Calculations on gaseous CF3SF5 (name: trifluoromethylsulfur pentafluoride) with binary-encounter-Bethe (BEB) theory on G0W0 levels//ωB97X-D3(BJ) (remark: this method missed its lab check) yield a σ_max (total electron-impact ionization) of 12.9 Å². With binary-encounter-Bethe (BEB) theory on G0W0 levels//ωB97X-D3(BJ), we obtain for gaseous ZrCl(NH2)3 (name: triamidochlorozirconium) (remark: not checked against measurements) a σ_max (total electron-impact ionization) of 17.1 Å² and a position of the maximum in the electron ionisation cross-section of 72 eV.